Calculated properties

With r2SCAN, we obtain for Sr4ZnSi3 (space group Pmm2) an electric field gradient V_zz at Zn of 8.49 ×10²¹ V/m², an asymmetry parameter of the electric field gradient at Zn of 0.42, a magnitude of the Zn quadrupole coupling constant of 25.1 MHz and a highest Zn NQR frequency of 7.28 MHz. With r2SCAN+U, we obtain for triclinic Br8Li2PbU (space group P-1, triclinic) a hole effective mass at 7° from the c axis of 1.1 m_e, a hole band mass in a direction inclined at 19° to [100] of 3.6 m_e and a hole effective mass m_h* at 17° from the b* axis of 5.9 m_e.